Calculated properties

compound	symmetry	case	functional	remark	result
(100)-oriented SnHgTl2Te4 surface	I-42m, tetragonal	12.6 Å thick film	HISS+SOC	doubtful: it includes the strain energy of another functional's geometry	surface energy 0.14 J/m2
NiRuMo	-	(010)-cut slab, thickness: approx. 8 Å, indexing: ordered cell	BEEF-vdW	-	density of states within about 0.2 eV of the Fermi level 1.119 states/eV per atom
(110)-oriented full-Heusler Co2CrGe surface	-	8.0 Å thick film	r²SCAN	doubtful: it includes the strain energy of another functional's geometry	surface energy 2.32 J/m2
TiNb2SiGe5	C2	-	r²SCAN+SOC	-	volume 15.7 Å³/atom
TiNb2Se6	-	atomically thin sheet	r²SCAN-L	-	work function 5.06 eV
(100)-oriented InPd2Ti2 surface	P4/mbm, tetragonal	7.4 Å thick film	GGA-PBEsol	-	density of states within about 0.2 eV of the Fermi level 1.251 states/eV per atom
Ti3Cu2Ga	P4/mmm	(110) surface, 7.9 Å film	vdW-DF3-opt1	-	work function 4.13 eV
Cu2NiIrSc4	R-3m, rhombohedral	-	r²SCAN	-	lattice constant a 4.535 Å; lattice constant c 22.23 Å
(110)-oriented CuPdSc2 surface	P4/mmm, tetragonal	4.6 Å thick film	HSE	-	work function 3.32 eV
(010)-oriented NiPdTe surface	Pnma, orthorhombic	7.5 Å thick film	HSE	-	density of states within about 0.2 eV of the Fermi level 0.423 states/eV per atom
Ti3PdAl2	-	(100) film, about 10 Å thick ({110} on the underlying tetragonal axes), with Zn for the outermost Al	GGA-PBEsol	-	density of states within about 0.2 eV of the Fermi level 1.064 states/eV per atom; spin polarisation near the Fermi level -7.92 %; largest spin moment on one atom 0.932 μB
(100)-oriented PdMnP surface	P4/nmm, tetragonal	5.4 Å thick film	r²SCAN	-	density of states within about 0.2 eV of the Fermi level 0.492 states/eV per atom; spin polarisation near the Fermi level 10.17 %; largest spin moment on one atom 3.914 μB
ordered Hf0.5Ti2.5N2	P-1, triclinic	neutral Ti vacancy (V(Ti)) (site 2 of 3), 30-atom cell, chemical potentials of the pure elements	HSE	doubtful: it includes the strain energy of another functional's geometry	defect formation energy 3.05 eV
Ir4In3YO14	R-3m, rhombohedral	-	GGA-PBEsol	-	volume 11.4 Å³/atom
GaAl5P6	P-4m2	-	HSE	-	calculated widest gap near the Fermi level 2.263 eV; calculated gap between filled and empty levels 2.263 eV
RhLiKF6	P312, trigonal	-	r²SCAN+D3(BJ)	-	net moment 0.11 μB/atom
Ga6Al2AsSb7	P3m1	neutral Ga vacancy (site 2 of 6), 48-atom cell, from the pure elements	r²SCAN+D3(BJ)	doubtful: it includes the strain energy of another functional's geometry	defect formation energy 2.67 eV
(010)-oriented CrV surface	Cmmm, orthorhombic	4.1 Å thick film	mBEEF	-	density of states within about 0.2 eV of the Fermi level 1.539 states/eV per atom
wurtzite-stannite HgCu2SiS4	-	-	RS-DDH+SOC	-	calculated widest gap near the Fermi level 1.577 eV; calculated gap between filled and empty levels 1.577 eV
YZn2Ge2	Cmcm	-	r²SCAN	-	density of states within about 0.2 eV of the Fermi level 0.281 states/eV per atom
(100)-oriented Al2GaN3 surface	I-4m2, tetragonal	4.7 Å thick film	GGA-PBEsol	-	surface energy 2.35 J/m2
(110)-oriented PdZrHfMg surface	P4mm, tetragonal	11.5 Å thick film	HSE	-	density of states within about 0.2 eV of the Fermi level 0.601 states/eV per atom
La2OsRhSi4	Pm	-	MACE-MPA-0 (machine-learned potential)	-	volume 19.1 Å³/atom
NaTlCl4	I41/a	-	GGA-PBEsol	-	volume 26.1 Å³/atom
Ba4SbBr5	C2/m, monoclinic	Cl atom occupying a Br lattice site (Cl(Br)) (3-fold site), 1/15 substitution	r²SCAN	-	lattice constant a 19.74 Å; lattice constant b 4.981 Å; lattice constant c 8.552 Å; mean distance from the doped site to its 3 nearest neighbours 3.065 Å; change in volume per atom -0.391 %
Cu2CdSnS4	Pmn21	Br substituting for S (site 1 of 3), 1 in 16	r²SCAN+D3(BJ)	-	net spin moment of the cell 0.926 μB; largest spin moment on one atom 0.154 μB
In2IrSr	-	(001)-cut slab, approx. thickness 8 Å, Ga instead of the outermost In	GGA-PBEsol	doubtful	work function 3.75 eV
Zr8Au	I4/mmm	(001) surface, 8.4 Å film	HSEsol	doubtful: it includes the strain energy of another functional's geometry	surface energy 1.59 J/m2
Nb10Ge7	P-31m, trigonal	neutral Ge vacancy (V(Ge)) (6-fold site), in the germanium-rich limit, using a cell of 34 atoms	PET-MAD-S 1.6 (machine-learned potential)	-	defect formation energy 1.48 eV
Al6C3N2	R-3m, rhombohedral	Se atom occupying a C lattice site (Se(C)) (6-fold site), 1/12 substitution	r²SCAN+D4	-	substitution energy 2.66 eV
epsilon-diindium trisulfide	-	Sb atom occupying a S lattice site (Sb(S)), 1/24 substitution	GGA-PBEsol	-	net spin moment of the cell 1.075 μB; largest spin moment on one atom 0.282 μB
Pt5Au	P4/mmm	(110) surface, 3.9 Å film	GGA-PBEsol	-	surface energy 2.09 J/m2